IrNi3Y2 (No. 166)
functional: r2SCAN
enthalpy of formation: -0.5 eV atom⁻¹

Tl2NpTe3 (C2/m)
functional: r2SCAN+rVV10
energy separation to the next valence band of the same spin: 0.35 eV

Li2S·5H2O (No. 63)
functional: r2SCAN+rVV10 shifted to the HSE06 gap
long-wavelength index of refraction: 1.68
ε_inf: 2.82
refractive index at 589 nm: 1.70
Δn (long-wavelength limit): 0.047
double refraction for 589 nm light: 0.052
Abbe no.: 38

CrGeSe3 (No. 148)
functional: r2SCAN+rVV10
300 K effective density of valence-band states NV: 2.7e+20 cm^-3
energy separation to the next valence band of the same spin: 0.00 eV
splitting between the highest spin-up and highest spin-down valence states: 0.10 eV

double perovskite WCoBa2O6
functional: r2SCAN+U
energy separation to the next valence band of the same spin: 0.01 eV

Cr13Mn2S20 (No. 2)
functional: r2SCAN
V/N: 17 Å³/atom

LaEu2PdPt2Pb3 (Amm2)
functional: r2SCAN
Eu quadrupolar coupling magnitude: 101 MHz
highest zero-field quadrupole resonance frequency of the Eu nuclei: 30.4 MHz
Vzz at the Pd nucleus: 3.96 ×10²¹ V/m²
asymmetry parameter of the electric field gradient at Pd: 0.27
Pd quadrupolar coupling magnitude: 63.2 MHz
highest zero-field quadrupole resonance frequency of the Pd nuclei: 18.7 MHz

AgTaBr6 (C2/m)
functional: r2SCAN+rVV10
V/N: 29 Å³/atom

AlNi2Y4Ge4 (No. 12)
functional: r2SCAN
real part ε1 of the complex permittivity for 633 nm light: 6.4
absorptive part ε2 of the complex permittivity for 633 nm light: 22

Mn5VTi4 (No. 123)
functional: r2SCAN
abs. cross section per particle volume (small sphere in water, 400–700 nm): 11 μm²/μm³
abs. cross section per particle volume (small sphere in water, 700–1350 nm): 6.1 μm²/μm³

Ga2RhCa (No. 63)
functional: r2SCAN
abs. cross section per particle volume (small sphere in water, 400–700 nm): 25 μm²/μm³
abs. cross section per particle volume (small sphere in water, 700–1350 nm): 4.8 μm²/μm³

AlTiPt2 (No. 59)
functional: r2SCAN
11 component of the elastic stiffness tensor in Voigt notation: 309 GPa
12 component of the elastic stiffness tensor in Voigt notation: 101 GPa
13 component of the elastic stiffness tensor in Voigt notation: 194 GPa
22 component of the elastic stiffness tensor in Voigt notation: 430 GPa
23 component of the elastic stiffness tensor in Voigt notation: 121 GPa
33 component of the elastic stiffness tensor in Voigt notation: 314 GPa

CuAgSb2Se4 (No. 5)
functional: r2SCAN+rVV10
N_4d(EF) of Ag in states/(eV·Ag atom): 0.004
N_3d(EF) of Cu in states/(eV·Cu atom): 0.019
N_5s(EF) of Sb in states/(eV·Sb atom): 0.005
N_5p(EF) of Sb in states/(eV·Sb atom): 0.014
N_4p(EF) of Se in states/(eV·Se atom): 0.016

Sc4Au3SrO12 (No. 204)
functional: r2SCAN
electronic DOS at the Fermi energy: 0.39 per eV per atom

Pb3Ba2O8 (No. 12)
functional: r2SCAN
electron effective mass along b: 0.36 m_0
electron mass 6° off the c-axis: 0.44 m_0
electron mass in a direction 6° away from the perpendicular to the b–c plane: 0.51 m_0

Pb2HgY (No. 123)
functional: r2SCAN
width of the hyperbolic region: 0.00 eV
average interband dielectric loss factor ε″ over the 800–2500 nm band: 37

RhMnAsO6 (No. 163)
functional: r2SCAN+U
average Bader volume of Mn: 8.7 Å³
average Bader volume of Rh: 10.4 Å³
average Bader volume of As: 5.9 Å³
average Bader volume of O: 11.2 Å³

Au2PtY3 (No. 123)
functional: r2SCAN
calculated band-gap energy: 0.0 eV

PdPt2Te2 (P-1)
functional: HSE06
calculated fundamental gap including spin–orbit effects: 0.00 eV

RuCa2Tl2O6 (No. 12)
functional: r2SCAN
net spin moment: 0.2 μB per atom

AlNi4Zr2Sb (No. 164)
functional: r2SCAN
Al quadrupolar coupling magnitude: 15.5 MHz
highest zero-field quadrupole resonance frequency of the Al nuclei: 4.64 MHz
Vzz at the Sb nucleus: 8.34 ×10²¹ V/m²
asymmetry parameter of the electric field gradient at Sb: 0.00
Sb quadrupolar coupling magnitude: 110 MHz
highest zero-field quadrupole resonance frequency of the Sb nuclei: 32.9 MHz

Au2MgSr (No. 166)
functional: r2SCAN
Vzz at the Sr nucleus: -4.26 ×10²¹ V/m²
asymmetry parameter of the electric field gradient at Sr: 0.00
Sr quadrupolar coupling magnitude: 31.4 MHz
highest zero-field quadrupole resonance frequency of the Sr nuclei: 5.24 MHz
Vzz at the Mg nucleus: 2.46 ×10²¹ V/m²
asymmetry parameter of the electric field gradient at Mg: 0.00

SnPtPdMg (No. 216)
functional: HSE06
calculated band-gap energy: 0.0 eV

Ni2TiGa (P63/mmc)
functional: r2SCAN
L* (CIELAB colour): 80
color coordinate a*: -1
colour coordinate b*: 2
CIELAB chroma: 2